Vacancy-assisted vanadium migration in Ti₅Si₃ in P6₃/mcm, no. 193 (substitutional on the Ti site, paired with V_Ti) was studied in RPBE on r²SCAN geometries (remark: not checked against measurements), where its solute–vacancy binding energy (positive = attractive) equals 0.02 eV.
W in Pm3̄n, no. 223 (A15 structure, (001)[010] shear, all other stress components relaxed) was studied in r2SCAN, where its relative volume change at 21% shear strain equals 1.1 %, its relative volume change at 24.5% shear strain equals 1.5 %, its relative volume change at 28% shear strain equals 1.9 %, its relative volume change at 31.5% shear strain equals 2.3 %, its relative volume change at 35% shear strain equals 2.8 % and its relative volume change at 38.5% shear strain equals 3.3 %.
Within rev-vdW-DF2, the band of the skeletal bend at C bonded to O, two Ru and W (mixed with the W-C stretch of C bonded to O and W; the 2nd highest in wavenumber of 3 such; one mode per cell) at the reacting site after the step W(CO)6 → W(CO)5* + CO* on bare Ru(0001) (1.0 nm² cell) (remark: such values missed their lab check in r2SCAN+rVV10; the product may have lower forms) is found to have a band position (harmonic approximation) of 381 cm⁻¹.
an atom of carbon bound to the Si termination of HfSi(210) (axes chosen so that b < c < a) was studied in rev-vdW-DF2 (remark: this method missed its lab check; the surface itself rearranges), where its ΔE_form (ref. CH₄(g) and H₂(g)) equals 2.07 eV.
Within HSE06 on r²SCAN geometries, a Zn atom (bonded to 5 O; 3.57 Å from the defect) at interstitial H (charge -1; as H on metal; nearest metals In at 1.7 Å, Ga at 2.5 Å, Ga at 3.1 Å, Ga at 3.1 Å and In at 3.2 Å) in amorphous mixed oxide of indium, gallium and zinc in the atomic proportions 1:2:1 (remark: such values missed their lab check; a learned potential made the glass; usually not the lowest form at this charge; the sign means little, as η is near 1) is found to have a zinc-67 quadrupolar coupling C_Q of -10.2 MHz.
CeO2 in Fm-3m (fluorite-type structure, in shear on (001) along [110], other stresses relaxed) was studied in r2SCAN (remark: past the first instability in r2SCAN), where its bond distance r_Ce–O (bond with the largest elongation, shear strain 21%) equals 2.612 Å.
Within HSE06, a pair made of a W substitutional on Hf and an O self-interstitial in ordered Hf₀.₅Zr₀.₅O₂ in Pc, no. 7 (polar orthorhombic phase, Hf and Zr in alternate (001) planes, charge +1, spin 1/2, about C1 symmetry, nucleus: Hf with 7 O at 2.02 to 2.25 Å, 3.14 Å from the atom with the most spin) (remark: hardly checked against measurements for such a metal; this charge is never the stable one; the isotropic part lacks core polarization) is found to have a ¹⁷⁷Hf principal hyperfine coupling constant (smallest in magnitude) of -3.15 MHz, a principal component of A(¹⁷⁷Hf) with the second-largest magnitude of -3.36 MHz and a largest-magnitude principal value of the ¹⁷⁷Hf hyperfine tensor of -3.67 MHz.
Within rev-vdW-DF2//r²SCAN+rVV10, the reaction PHC(CH3)3* → PC(CH3)3* + H* (decomposition of an adsorbed fragment; the group's H moves to a surface Ge atom that is three or more bonds from its site, and its P atom bonds to a surface Ge atom that is two bonds from its site) at the two atoms of one dimer (Ge-PHC(CH3)3 and Ge-H) on otherwise clean Ge(001)-2×1 (2.56 nm² cell) (remark: r2SCAN+rVV10 missed its lab check on barriers) is found to have a ΔE‡ of 1.25 eV and a ΔE‡_rev of 0.95 eV.